cuprostibite (dicopper antimonide) (elements: metals) was studied in PBEsol (remark: another defect is cheaper), where its energy cost of the most favourable interchange of two atoms of different species equals 1.30 eV.